When Co3 Ni2 Pd1 in #187 (under biaxial strain of -0.5% in the (11-20) plane) is calculated with PBEsol, the net magnetization is 1.14 μ_B/atom. When F6 Mn1 Rb2 V1 in #225 is calculated with r2SCAN+SOC, the net magnetization is 0.20 μ_B/atom. We ran OFR2 on Ba2CrTaSO5 in I4mm (remark: not the ground state) and found that its net magnetization is 0.30 μ_B/atom. When tetragonal ErSi₂ is calculated with PBEsol, the net magnetization is 0.75 μ_B/atom. When Ga1 Ni2 Pd1 in #123 (at the lattice parameters of PdNi₂Al) is calculated with HSE03, the net magnetization is 0.32 μ_B/atom. When alpha-oxygen (O) (under 6 GPa) is calculated with MN15-L, the net magnetization is 1.00 μ_B/atom. We ran PBEsol+SOC on Ca1 Co1 P2 Rh1 in #119 and found that its net magnetization is 0.17 μ_B/atom. We ran BEEF-vdW on Bi2 Eu1 Li3 S6 in #12 and found that its net magnetization is 0.51 μ_B/atom.